| formula | symmetry | system | theory | remark | calculated electronic band gap [eV] | experimental value |
|---|---|---|---|---|---|---|
| Rb$_2$MgCdF$_6$ | Fm-3m, cubic | - | r2SCANh | - | 6.94 | - |
| C2HgN2Se2 | P21/c | - | RS-DDH+SOC | - | 3.82 | - |
| Mn$_5$Fe | Cm, monoclinic | - | HSEsol | - | 0.00 | - |
| Ti$_2$RhAl$_2$ | R3m, rhombohedral | - | EV93 | - | 0.00 | - |
| argon (Ar) | Fm-3m, cubic | at 2 GPa | HSE06+D3 | - | 10.60 | Ar (solid, Fm-3m) at ambient pressure: band gap 14.16 eV |
| Cd$_2$Zn$_3$S$_2$Te$_3$ | R3m, rhombohedral | +2% biaxial strain in the (0001) plane, other dimensions held | r2SCAN | - | 0.56 | - |
| AlTe | Fm-3m | on the lattice of InTe | N12-SX | - | 0.00 | - |
| CsErCdTe3 | Cmcm | +1.5% uniaxial strain along [001], other dimensions held | HSE06 | doubtful | 2.08 | - |